GGA-PBEsol run on Pd6Ba3P3Sb2As (space group Cm, No. 8) finished: formation energy from the elements = -0.76 eV atom⁻¹
GGA-PBE run on FeAuSe2 (space group R3m, No. 160) finished: cell parameter a = 4.115 Å, unit cell dimension c = 19.84 Å, density ρ = 7.036 g/cm3, average nearest-neighbor distance ⟨dNN⟩ = 2.431 Å, shortest interatomic distance = 2.337 Å